Computed values

## Ge3SO6 (space group Cmcm)
rev-vdW-DF2 results
energy of formation: -1.30 eV/atom

## trigonal Mo<sub>2</sub>RuCo (space group P3m1, No. 156)
LAK results
density of states within about 0.2 eV of the Fermi level: 0.778 states/eV per atom
mean Fermi velocity: 4.140 10⁵ m/s
spin polarisation near the Fermi level: -14.43 %
largest spin moment on one atom: 1.804 μB

## orthorhombic AgAs<sub>2</sub> (space group Pnnm, No. 58)
LDA results
remark: doubtful: it relaxed to a cell whose proportions differ from the given one's by over 8%
density of states within about 0.2 eV of the Fermi level: 0.327 states/eV per atom
shear modulus (Hill average): 16.43 GPa
Young's modulus (Hill average): 45.57 GPa
Poisson's ratio (Hill average): 0.387
longitudinal speed of sound in a polycrystal: 3.588 km/s
transverse speed of sound in a polycrystal: 1.543 km/s

## rhombohedral Sn<sub>3</sub>SiO<sub>8</sub> (space group R-3, No. 148)
PBE results
bulk modulus: 212 GPa

## hexagonal Eu<sub>6</sub>CdIn (space group P-6m2, No. 187)
r2SCAN results
remark: doubtful
density of states within about 0.2 eV of the Fermi level: 1.059 states/eV per atom
spin polarisation near the Fermi level: 15.57 %

## tetragonal Sr<sub>3</sub>HfTi<sub>2</sub>O<sub>9</sub> (space group P4/mmm, No. 123)
PBE results
mean electron mass: 0.65 m_e

## FeCo3 (space group Pm-3m)
WC results
energy of formation: 0.02 eV/atom

## triclinic Hf<sub>4</sub>SO<sub>7</sub> (space group P1, No. 1), uniaxially strained by +2% along [010], zero transverse strain
LDA results
mean electron mass: 1.63 m_e

## Pt2AgZn (space group Pmmm)
r2SCAN results
lowest optical phonon at the zone centre (negative if imaginary): 74.30 cm⁻¹

## PtPdSi (space group P3m1), +4.5% shear strain between [1-100] and [0001]
PBE results
mean distance to the nearest neighbour: 2.429 Å
shortest distance from Pt to its first shell of neighbours: 2.402 Å
longest distance from Pt to its first shell of neighbours: 2.498 Å

## α-tin(II) oxide, biaxially strained by +1.5% in the (001) plane
PBE+D3(BJ) results
strain normal to the (001) plane: -1.031 %

## SnSi3O8 (space group Immm), -2% biaxial strain in the (001) plane
PBEsol results
mean electron mass: 0.36 m_e

## Co2Pt5RuSi8 (space group Cm)
MACE-MPA-0 (machine-learned potential) results
energy of formation: -0.65 eV/atom

## orthorhombic GaAlAs<sub>2</sub> (space group Pmn2<sub>1</sub>, No. 31)
PBE results
remark: without LO-TO splitting
top optical phonon: 358 cm-1

## trigonal GeSi<sub>2</sub>C<sub>2</sub>Sn (space group P3m1, No. 156), biaxially strained by +1.2% in the (0001) plane
PBE+D3(BJ) results
density of states within about 0.2 eV of the Fermi level: 0.117 states/eV per atom

## orthorhombic Hf<sub>4</sub>CP<sub>3</sub> (space group Pmmm, No. 47)
rSCAN results
remark: doubtful: it includes the strain energy of another functional's geometry
energy of formation: -1.25 eV/atom

## monoclinic Ge<sub>8</sub>Se<sub>3</sub>Te<sub>5</sub> (space group Cm, No. 8), biaxially strained by -1.5% in the (001) plane
r2SCAN results
calculated band gap: 0.45 eV

## trigonal Zr<sub>5</sub>NbN<sub>6</sub> (space group P-3m1, No. 164)
PBE results
energy of formation: -1.64 eV/atom

## trigonal PbGeCSi (space group P3m1, No. 156), under 6 GPa
LDA results
density of states within about 0.4 eV of the Fermi level: 0.217 states/eV per atom

## trigonal ScAlN<sub>2</sub> (space group P-3m1, No. 164), biaxially strained by -0.75% in the (0001) plane
PBE results
calculated band gap: 0.32 eV

## monoclinic HfMoCN (space group Pm, No. 6), biaxially strained by +1.5% in the (001) plane
PBE results
density of states within about 0.4 eV of the Fermi level: 0.352 states/eV per atom

## monoclinic RuNi<sub>3</sub>SiGe<sub>3</sub> (space group Pm, No. 6)
MACE-MPA-0 (machine-learned potential) results
remark: without LO-TO splitting
top optical phonon: 318 cm-1

## Li2Sr6SbAsO12 (space group R-3), +1.6% biaxial strain in the (11-20) plane
PBEsol results
mean electron mass: 0.43 m_e

## rhombohedral Mg<sub>2</sub>HgZn<sub>2</sub>O<sub>5</sub> (space group R3m, No. 160)
MACE-MPA-0 (machine-learned potential) results
lowest optical phonon at the zone centre (negative if imaginary): 23.63 cm⁻¹